Calculated properties

yttrium chromium aluminum oxide Y2CrAlO6 (P4/mmm, No. 123) | DFT-r2SCAN (remark: not the ground state) | E_f: -3.2 eV atom⁻¹
CaAu2GeS2Se2 (P21212) | DFT-PBEsol | E_f: -0.6 eV atom⁻¹
CaMgGe2P4 (I-4) | PET-MAD-S 1.6+D3(BJ) (machine-learned potential) | E_f: -0.5 eV atom⁻¹
Ag2SnSe2Te (Cmc2_1, No. 36) | DFT-PBEsol | E_f: -0.1 eV atom⁻¹
TeS2 (P63/mmc) | rev-vdW-DF2 | E_f: 0.2 eV atom⁻¹
platinum telluride Pt3Te2 (R32, No. 155) | DFT-HSE06 (remark: doubtful: it includes the strain energy of another functional's geometry) | E_f: -0.4 eV atom⁻¹
Ti3SiB (Cmcm, No. 63) | SevenNet-l3i5 (machine-learned potential) | E_f: -0.6 eV atom⁻¹
Al2W3 intermetallic (R-3m, No. 166) | PET-OMAD-S (machine-learned potential) | E_f: 0.1 eV atom⁻¹
titanium tantalum vanadium carbide TiTa2VC3 (R3m, No. 160) | DFT-r2SCAN | E_f: -0.7 eV atom⁻¹
W3TaS2Se4Te2 (P3m1, No. 156) | r²SCAN+D3(BJ) | E_f: -0.6 eV atom⁻¹
MnNi2 intermetallic (Cmcm, No. 63) | MACE-MPA-0 (machine-learned potential) (remark: not the ground state) | E_f: 0.0 eV atom⁻¹
zirconium niobium tin telluride ZrNbSn2Te8 (Pm, No. 6) | HSE06+D3(BJ) (remark: doubtful: it includes the strain energy of another functional's geometry) | E_f: -0.4 eV atom⁻¹